Simulation summary

RPBE//rev-vdW-DF2 predicts that the bond-breaking step that turns adsorbed SiI3 into adsorbed SiI2 plus iodine adatom on Co/Si-terminated CoSi2(110) (remark: no saddle, as the path falls straight to the products) has an energy barrier of the proposed pathway from the adsorbed reactant of 0.18 eV.

RPBE//rev-vdW-DF2 predicts that the reaction AlH3(N(CH3)3)* → AlH3* + N(CH3)3* on Al-terminated θ-CuAl2(001) precovered with 2.2 hfac per nm² (1.83 nm² cell, hfac: hexafluoroacetylacetonate) (remark: the surface itself rearranges; the layer rearranges into a lower form than its reference; the layer has a lower arrangement that the search missed; counts from the reactant's rearranged layer; the search may have missed a lower arrangement of the layer; no saddle, and the path may rise further) has an energy barrier of the proposed pathway from the adsorbed reactant of 0.26 eV.

rev-vdW-DF2 predicts that the decomposition of *RhH(CO)4 to *RhH(CO)3 and *CO on NH-modified Rh(111) (NH coverage 6.0 nm⁻²) (slab area 1.01 × 10⁻¹⁴ cm² per cell) (remark: this method missed its lab check on clean surfaces' barriers; a bond is so stretched that an adsorbate may be little more than its pieces; the layer rearranges into a higher form than its reference, and a lower one may exist; an adsorbed state may be short-lived; it may split as it lands; no saddle, as the path falls straight to the products) has an energy barrier of the proposed pathway from the adsorbed reactant of 0.05 eV.

r2SCAN+rVV10//rev-vdW-DF2 predicts that the reaction Ni(acac)2* → Ni(acac)* + acac* on Ni/Si-terminated NiSi(111) precovered with 3.9 I per nm² (1.54 nm² cell, acac: acetylacetonate) (remark: the same calculation in rev-vdW-DF2 missed its lab check on clean surfaces' barriers; no saddle, and the path may rise further; DFT didn't follow the whole path) has an energy barrier of the proposed pathway from the adsorbed reactant of 0.35 eV and a highest energy on the proposed pathway, relative to the vapour-phase reactant of -1.99 eV.

RPBE//rev-vdW-DF2 gives MoF2(ads) → MoF(ads) + F(ads) on Si-terminated Mo5Si3(110) (remark: no saddle, as the path falls straight to the products) an energy barrier of the proposed pathway from the adsorbed reactant of 0.03 eV.

RPBE//rev-vdW-DF2 predicts that the reaction AlCl3* → AlCl2* + Cl* on Mo(110) (remark: it probably has a faster way to split; no saddle, as the path falls straight to the products; further bonds break past the saddle) has an energy barrier of the proposed pathway from the adsorbed reactant of 0.59 eV and a highest energy on the proposed pathway, relative to the vapour-phase reactant of -0.72 eV.